Q: What does GGA-PBEsol give for Hf2ZrPbO8 in I-4 (remark: doubtful: the cell and its end members may not have kept one structure)?
A: The energy of mixing from Zr3PbO8 and Hf3PbO8 in the I-42m structure is -0.571 meV/atom.